At the HSE06-D3(BJ)//r²SCAN+rVV10 level, the etch reaction ZnO(s) + 2 HCl(g) + 2 CH3CN(g) → ZnCl2(CH3CN)2(g) + H2O(g) of bulk ZnO crystal (P63mc) (remark: only r2SCAN+rVV10 has a lab check's verdict) shows a ΔE_rxn per atom removed (overall reaction) of -1.14 eV.